Zr6AuSn in Pm-3 by DFT (PBEsol) → near-Fermi-level density of states (DOS, window half-width ≈ 0.4 eV) 0.830 states/eV per atom
C11b Ti2Pd, magnesium-on-palladium substitution, 1 in every 9 substituted by HSE06 hybrid DFT → near-Fermi-level density of states (DOS, window half-width ≈ 0.4 eV) 0.511 states/eV per atom